Computed values

## LaBiAl2O6 [P42/mcm], -3% biaxial strain in the (001) plane
DFT-PBEsol results
calculated smallest direct gap: 2.845 eV